Calculated properties

Calculations on Ga (Cmce) with r2SCAN yield a rms displacement along one axis at 0 K (Ga) of 0.049 Å.

With r2SCAN+U, we obtain for MgMnGe2O6 (C2/c) a rms displacement along one axis at 0 K (Mg) of 0.052 Å, a rms displacement along one axis at 0 K (Mn) of 0.043 Å, a rms displacement along one axis at 0 K (Ge) of 0.035 Å and a rms displacement along one axis at 0 K (O) of 0.055 Å.

With r2SCAN, we obtain for Cr4SnS8 (F-43m) a rms displacement along one axis at 0 K (Cr) of 0.043 Å, a rms displacement along one axis at 0 K (Sn) of 0.036 Å and a rms displacement along one axis at 0 K (S) of 0.049 Å.

With r2SCAN, we obtain for TcO2 (P21/c) a rms displacement along one axis at 0 K (Tc) of 0.029 Å and a rms displacement along one axis at 0 K (O) of 0.052 Å.

With r2SCAN, we obtain for Cu3CrS4 (P-43m) a rms displacement along one axis at 0 K (Cu) of 0.051 Å, a rms displacement along one axis at 0 K (Cr) of 0.041 Å and a rms displacement along one axis at 0 K (S) of 0.051 Å.

Calculations on Ag2GaAlO4 (P-3m1) with r2SCAN yield a rms displacement along one axis at 0 K (Ag) of 0.038 Å, a rms displacement along one axis at 0 K (Ga) of 0.035 Å, a rms displacement along one axis at 0 K (Al) of 0.043 Å and a rms displacement along one axis at 0 K (O) of 0.050 Å.

Calculations on RbLaSe2 (R-3m) with r2SCAN+rVV10 yield a rms displacement along one axis at 0 K (Rb) of 0.052 Å, a rms displacement along one axis at 0 K (La) of 0.037 Å and a rms displacement along one axis at 0 K (Se) of 0.045 Å.

With r2SCAN+rVV10, we obtain for TlBa3US6 (R-3c) a rms displacement along one axis at 0 K (Tl) of 0.045 Å, a rms displacement along one axis at 0 K (Ba) of 0.041 Å, a rms displacement along one axis at 0 K (U) of 0.030 Å and a rms displacement along one axis at 0 K (S) of 0.057 Å.

With r2SCAN, we obtain for Zn3TeS2 (Cc) a rms displacement along one axis at 0 K (Zn) of 0.048 Å, a rms displacement along one axis at 0 K (Te) of 0.038 Å and a rms displacement along one axis at 0 K (S) of 0.050 Å.

With r2SCAN+U, we obtain for perovskite NaFeF3 a rms displacement along one axis at 0 K (Na) of 0.070 Å, a rms displacement along one axis at 0 K (Fe) of 0.043 Å and a rms displacement along one axis at 0 K (F) of 0.069 Å.

Calculations on K2ScSi4O10F (I4/m) with r2SCAN yield a rms displacement along one axis at 0 K (K) of 0.060 Å, a rms displacement along one axis at 0 K (Sc) of 0.040 Å, a rms displacement along one axis at 0 K (Si) of 0.042 Å, a rms displacement along one axis at 0 K (O) of 0.062 Å and a rms displacement along one axis at 0 K (F) of 0.070 Å.

With r2SCAN, we obtain for layered perovskite K2ZnF4 a rms displacement along one axis at 0 K (K) of 0.060 Å, a rms displacement along one axis at 0 K (Zn) of 0.041 Å and a rms displacement along one axis at 0 K (F) of 0.070 Å.

With r2SCAN, we obtain for Rh2Al5 (P63/mmc) a rms displacement along one axis at 0 K (Rh) of 0.033 Å and a rms displacement along one axis at 0 K (Al) of 0.052 Å.